Calculated properties

Crystal & Space group & System & Functional & Remark & Result & observed \\
\hline
vanadium oxide (V$_{2}$O$_{3}$) & Pnma, no. 62 & - & PBE & - & density ρ 5.275 g/cm3; mean distance to the closest neighbouring atom 2.009 angstrom; a 7.240 angstrom; lattice parameter b 2.730 angstrom; lattice constant c 9.550 angstrom; V-site bond length averaged over the 7 nearest neighbours 2.105 angstrom & V2O3 (R-3c): density 4.87 g/cm³ (293 K) \\
CuAu-ordered CuInTe$_{2}$ & - & - & LDA & - & density ρ 6.327 g/cm3; mean distance to the closest neighbouring atom 2.587 angstrom; a 4.320 angstrom; lattice constant c 6.096 angstrom; minimum nearest-neighbour distance for Cu 2.524 angstrom & CuInTe2 (chalcopyrite, I-42d): density 6.1 g/cm³ \\
copper gallium silicide (CuGaSi) & P4/nmm, no. 129 & - & PBE & - & density ρ 5.481 g/cm3; mean distance to the closest neighbouring atom 2.495 angstrom & - \\
hafnium niobium aluminum carbide (HfNbAlC) & P-6m2, no. 187 & P-6m2 chemical order, 0% hetero-pairs & PBE & - & density ρ 8.219 g/cm3; mean distance to the closest neighbouring atom 2.398 angstrom; a 3.202 angstrom; lattice constant c 28.25 angstrom & - \\
RbLi2PbSe4 & I4mm & - & LDA & - & density ρ 5.639 g/cm3; mean distance to the closest neighbouring atom 2.741 angstrom; a 3.991 angstrom; lattice constant c 23.01 angstrom; Pb-site bond length averaged over the 12 nearest neighbours 3.273 angstrom & - \\
intermetallic NiCd$_{3}$ & Pm-3m, no. 221 & - & PBEsol & - & density ρ 9.625 g/cm3; mean distance to the closest neighbouring atom 2.891 angstrom; a 4.088 angstrom; Ni-site bond length averaged over the 12 nearest neighbours 2.891 angstrom & - \\
In$_{2}$Ga$_{2}$SbAs$_{3}$ & R3m, no. 160 & - & PBE & - & density ρ 5.239 g/cm3; mean distance to the closest neighbouring atom 2.595 angstrom; a 4.300 angstrom; lattice constant c 42.50 angstrom; Sb-site bond length averaged over the 4 nearest neighbours 2.747 angstrom & - \\
VPO$_{3}$ & R3m, no. 160 & - & PBEsol & not the ground state & density ρ 3.475 g/cm3; mean distance to the closest neighbouring atom 1.727 angstrom; a 5.397 angstrom; lattice constant c 7.385 angstrom; V-site bond length averaged over the 3 nearest neighbours 1.940 angstrom & - \\
tantalum vanadium sulfide (TaVS$_{5}$) & Amm2, no. 38 & - & PBEsol & - & density ρ 4.089 g/cm3; mean distance to the closest neighbouring atom 2.285 angstrom; a 4.553 angstrom; lattice parameter b 4.641 angstrom; lattice constant c 15.07 angstrom; V-site bond length averaged over the 6 nearest neighbours 2.324 angstrom & - \\
Ta3Pb & Pm-3n & - & PBEsol & - & density ρ 16.65 g/cm3; mean distance to the closest neighbouring atom 2.733 angstrom; a 5.309 angstrom; Pb-site bond length averaged over the 12 nearest neighbours 2.968 angstrom & - \\
potassium indium selenide (KInSe$_{2}$) & P-4m2, no. 115 & - & PBEsol & - & density ρ 3.771 g/cm3; mean distance to the closest neighbouring atom 2.743 angstrom; a 4.198 angstrom; lattice constant c 7.792 angstrom; K-site bond length averaged over the 4 nearest neighbours 3.151 angstrom & - \\
lead zirconium titanium oxide (Pb$_{2}$ZrTiO$_{6}$) & P4/mmm, no. 123 & - & PBEsol & - & density ρ 8.187 g/cm3; mean distance to the closest neighbouring atom 2.138 angstrom; a 4.053 angstrom; lattice constant c 8.020 angstrom; Pb-site bond length averaged over the 12 nearest neighbours 2.856 angstrom & - \\
lead zirconium tin oxide (Pb$_{3}$ZrSn$_{2}$O$_{9}$) & Cmmm, no. 65 & - & r2SCAN & - & density ρ 8.720 g/cm3; mean distance to the closest neighbouring atom 2.179 angstrom; a 5.802 angstrom; lattice parameter b 17.43 angstrom; lattice constant c 4.120 angstrom; Sn-site bond length averaged over the 6 nearest neighbours 2.047 angstrom & - \\
intermetallic AgZn & P4/mmm, no. 123 & - & PBE & - & density ρ 8.907 g/cm3; mean distance to the closest neighbouring atom 2.758 angstrom; minimum nearest-neighbour distance for Ag 2.758 angstrom & - \\
ScOs2 & P63/mmc & +1.5% uniaxial strain along [1-100] & r2SCAN & - & density ρ 14.18 g/cm3; mean distance to the closest neighbouring atom 2.684 angstrom; shortest Os–neighbor distance in the first coordination shell 2.474 angstrom; d$_{max}$ from Os to its first coordination shell 3.075 angstrom; average transverse strain -0.576 % & - \\
NaFeMnO4 & Imma & - & PBE & not the ground state & density ρ 4.122 g/cm3; mean distance to the closest neighbouring atom 1.980 angstrom; a 5.908 angstrom; lattice parameter b 6.030 angstrom; lattice constant c 8.946 angstrom; Na-site bond length averaged over the 4 nearest neighbours 2.163 angstrom & - \\
wurtzite MgS & - & - & PBEsol & - & density ρ 2.079 g/cm3; mean distance to the closest neighbouring atom 2.444 angstrom; a 4.025 angstrom; lattice constant c 6.417 angstrom; Mg-site bond length averaged over the 4 nearest neighbours 2.446 angstrom & MgS (cubic, Fm-3m): density 2.68 g/cm³ (theoretical density) \\
scandium bismuth aluminum oxide (ScBiAl$_{2}$O$_{6}$) & P4/mmm, no. 123 & - & PBEsol & - & density ρ 6.702 g/cm3; mean distance to the closest neighbouring atom 1.980 angstrom; a 3.683 angstrom; lattice constant c 7.380 angstrom; Sc-site bond length averaged over the 12 nearest neighbours 2.566 angstrom & - \\
ScTaN$_{2}$F$_{2}$ & P-4m2, no. 115 & - & PBE & - & density ρ 6.983 g/cm3; mean distance to the closest neighbouring atom 2.027 angstrom; a 3.576 angstrom; lattice constant c 5.429 angstrom; Sc-site bond length averaged over the 4 nearest neighbours 2.022 angstrom & - \\
intermetallic PdAu$_{3}$ & P-6m2, no. 187 & - & PBEsol & - & density ρ 17.66 g/cm3; mean distance to the closest neighbouring atom 2.823 angstrom; a 2.824 angstrom; lattice constant c 9.494 angstrom & - \\
sodium chromium oxide (Na$_{2}$CrO$_{2}$) & Immm, no. 71 & - & PBE & - & density ρ 3.109 g/cm3; mean distance to the closest neighbouring atom 2.131 angstrom; a 2.969 angstrom; lattice parameter b 4.719 angstrom; lattice constant c 9.909 angstrom; Cr-site bond length averaged over the 4 nearest neighbours 1.981 angstrom & - \\
yttrium tantalum oxide (YTaO$_{4}$) & C2/m, no. 12 & - & PBEsol & - & density ρ 6.114 g/cm3; mean distance to the closest neighbouring atom 1.971 angstrom; a 13.45 angstrom; lattice parameter b 3.964 angstrom; lattice constant c 7.093 angstrom; conventional unit cell angle β 106.5 degrees & YTaO4 (phase not stated): density 7.5 g/cm³ (Nb-activated phosphor) \\
intermetallic CrAu$_{4}$ & I4/m, no. 87 & (101)-layered antiferromagnetic order & PBE & - & density ρ 16.02 g/cm3; mean distance to the closest neighbouring atom 2.863 angstrom & - \\
cubic perovskite BaTiO$_{3}$ & - & (110)-plane biaxial strain: -4.5% & PBEsol & - & density ρ 6.588 g/cm3; mean distance to the closest neighbouring atom 2.083 angstrom; shortest Ti–neighbor distance in the first coordination shell 1.896 angstrom; d$_{max}$ from Ti to its first coordination shell 1.971 angstrom; ε$_{zz}$ (z normal to the (110) plane) 2.870 % & unstrained BaTiO3 (cubic, Pm-3m): density 6.02 g/cm³ \\